## tetragonal Y$_3$PdAg$_2$ (space group P4/mmm)
TPSS results
density of states within about 0.2 eV of the Fermi energy: 0.738 states/eV per atom

## tetragonal SrZnSn$_3$ (space group I4mm)
rev-vdW-DF2 results
density of states within about 0.2 eV of the Fermi energy: 0.411 states/eV per atom

## In2AsN (space group P4/mmm), at 8 GPa
r2SCAN meta-GGA results
density of states within about 0.2 eV of the Fermi energy: 0.358 states/eV per atom
average v$_F$: 5.414 10⁵ m/s

## tetragonal Mn$_2$OsAl$_3$ (space group P4/mmm)
r2SCAN meta-GGA results
density of states within about 0.2 eV of the Fermi energy: 0.408 states/eV per atom
spin polarization near the Fermi level: -26.07 %
highest spin moment of any atom: 3.226 Bohr magnetons

## hexagonal SrNi$_2$In$_3$ (space group P6/mmm)
DFT-LDA results
density of states within about 0.2 eV of the Fermi energy: 0.687 states/eV per atom

## trigonal Mo$_3$S$_4$Se$_2$ (space group P3m1)
PBEsol+SOC results
density of states within about 0.2 eV of the Fermi energy: 0.440 states/eV per atom

## tetragonal ordered W$_{0.5}$Mo$_{0.5}$Pt (space group I4/mmm)
rMS-RPBEl results
density of states within about 0.2 eV of the Fermi energy: 0.722 states/eV per atom
average v$_F$: 3.950 10⁵ m/s

## monoclinic ordered NbAs$_{0.25}$P$_{0.75}$ (space group C2), -0.75% biaxial strain in the (001) plane
HSE06 hybrid DFT results
density of states within about 0.2 eV of the Fermi energy: 0.078 states/eV per atom
E(ε) − E(0): 2.617 meV/atom
mean in-plane normal stress in the tension-positive convention: -3.584 GPa

## tetragonal MgTaZn (space group P4/nmm)
DFT (PBEsol) results
density of states within about 0.2 eV of the Fermi energy: 0.525 states/eV per atom
c$_{11}$: 212.7 GPa
c$_{12}$: 36.66 GPa
c$_{13}$: 61.82 GPa
c$_{33}$: 129.9 GPa
c$_{44}$: 50.73 GPa

## hexagonal Y$_2$AgAuTe (space group P$\bar{6}$m2)
r2SCAN meta-GGA results
density of states within about 0.2 eV of the Fermi energy: 0.928 states/eV per atom
VRH shear modulus G: 6.45 GPa
isotropic Young's modulus in the Voigt–Reuss–Hill (VRH) scheme: 18.75 GPa
c$_{11}$: 98.98 GPa
c$_{12}$: 72.77 GPa
c$_{13}$: 48.91 GPa

## Ta2GaC (space group R3m)
WC results
density of states within about 0.2 eV of the Fermi energy: 0.348 states/eV per atom
average v$_F$: 5.488 10⁵ m/s

## rhombohedral Mn (space group R$\bar{3}$m), at 5 GPa
HSE06 hybrid DFT results
remark: doubtful: the cells may differ in a second way, such as a distortion that only some of them made, so their differences needn't come from the stated change
density of states within about 0.2 eV of the Fermi energy: 0.839 states/eV per atom
average v$_F$: 3.783 10⁵ m/s

## BaAgSn (space group P-6m2)
WC results
density of states within about 0.2 eV of the Fermi energy: 0.532 states/eV per atom
average v$_F$: 4.620 10⁵ m/s

## NbCr2Si (space group Ama2), on the lattice of Ta2NbSi
DFT (PBEsol) results
remark: doubtful
density of states within about 0.2 eV of the Fermi energy: 0.795 states/eV per atom
spin polarization near the Fermi level: 8.32 %
highest spin moment of any atom: 1.178 Bohr magnetons

## 1T-VSe$_2$, -2% uniaxial strain along [0001]
DFT-LDA results
density of states within about 0.2 eV of the Fermi energy: 0.754 states/eV per atom
average v$_F$: 3.198 10⁵ m/s
highest spin moment of any atom: 0.000 Bohr magnetons

## rhombohedral La$_2$Co$_3$Ge (space group R$\bar{3}$m)
rSCAN results
density of states within about 0.2 eV of the Fermi energy: 0.671 states/eV per atom

## LuZrPSe (space group R3m)
LDA (VWN) results
density of states within about 0.2 eV of the Fermi energy: 0.301 states/eV per atom
average v$_F$: 3.266 10⁵ m/s

## orthorhombic Ti$_2$VSi$_3$ (space group Amm2)
HSE06 hybrid DFT results
density of states within about 0.2 eV of the Fermi energy: 0.327 states/eV per atom
VRH shear modulus G: 97.53 GPa
isotropic Young's modulus in the Voigt–Reuss–Hill (VRH) scheme: 243.8 GPa
Poisson's ratio (Hill): 0.250
polycrystalline longitudinal sound velocity: 7.941 km/s
transverse elastic wave velocity in the polycrystal: 4.585 km/s

## LaYSbN2 (space group I4mm)
DFT (PBEsol) results
density of states within about 0.2 eV of the Fermi energy: 0.701 states/eV per atom
Drude ħω_p (rms average over x, y and z): 3.475 eV
intraband plasma frequency ω$_p$ (E ∥ ab): 3.878 eV
ħω_p,c: 2.480 eV
directionally averaged resistivity–mean free path product: 17.01 10⁻¹⁶ Ω m²
basal-plane ρλ: 13.63 10⁻¹⁶ Ω m²

## orthorhombic AlBNP (space group Pmm2), +2.4% uniaxial strain along [001]
DFT (PBEsol) results
density of states within about 0.2 eV of the Fermi energy: 0.188 states/eV per atom
average v$_F$: 7.848 10⁵ m/s
Drude ħω_p (rms average over x, y and z): 5.587 eV
directionally averaged resistivity–mean free path product: 14.04 10⁻¹⁶ Ω m²

## monoclinic VW$_2$ (space group C2/m)
DFT (PBEsol) results
density of states within about 0.2 eV of the Fermi energy: 0.506 states/eV per atom

## tetragonal ScAu$_4$ (space group I4/m), +1.6% uniaxial strain along [110]
HSE06 hybrid DFT results
density of states within about 0.2 eV of the Fermi energy: 0.231 states/eV per atom
E(ε) − E(0): 1.646 meV/atom
stress along the uniaxial loading direction (positive for tension): 1.825 GPa

## Au8Sn (space group I4/mmm)
DFT (PBEsol) results
remark: doubtful
density of states within about 0.2 eV of the Fermi energy: 0.293 states/eV per atom

## monoclinic Sn$_5$GeSi$_3$C (space group Cm), -4.5% biaxial strain in the (001) plane
SOGGA results
density of states within about 0.2 eV of the Fermi energy: 0.112 states/eV per atom
E(ε) − E(0): 36.84 meV/atom
mean in-plane normal stress in the tension-positive convention: -5.367 GPa

## Hf3TaN4 (space group Pmm2), +2.25% uniaxial strain along [100], other dimensions held
r2SCAN+D3(BJ)-ATM results
density of states within about 0.2 eV of the Fermi energy: 0.307 states/eV per atom
E(ε) − E(0): 10.03 meV/atom
stress along the uniaxial loading direction (positive for tension): 12.27 GPa

## trigonal Sn$_2$WS$_5$Se (space group P3m1)
r2SCAN+rVV10 results
density of states within about 0.2 eV of the Fermi energy: 0.201 states/eV per atom

## monoclinic La$_4$Pt (space group P2/m)
PBEsol+SOC results
density of states within about 0.2 eV of the Fermi energy: 1.380 states/eV per atom

## rhombohedral Ir$_4$Fe (space group R$\bar{3}$m)
PBEsol+SOC results
density of states within about 0.2 eV of the Fermi energy: 1.004 states/eV per atom
highest spin moment of any atom: 2.512 Bohr magnetons
maximum magnitude of the site-projected orbital moment: 0.099 Bohr magnetons

## rhombohedral Pt$_3$SiGe$_4$ (space group R3m)
DFT (PBEsol) results
density of states within about 0.2 eV of the Fermi energy: 0.398 states/eV per atom

## tetragonal Sr$_2$MgAl (space group P4mm)
r2SCAN+SOC results
remark: doubtful
density of states within about 0.2 eV of the Fermi energy: 0.761 states/eV per atom

## rhombohedral Ti$_3$C$_2$ (space group R3m)
v2-sregTM results
density of states within about 0.2 eV of the Fermi energy: 0.636 states/eV per atom

## trigonal RuRh$_2$Ag (space group P3m1)
DFT-LDA results
density of states within about 0.2 eV of the Fermi energy: 1.378 states/eV per atom
average v$_F$: 2.934 10⁵ m/s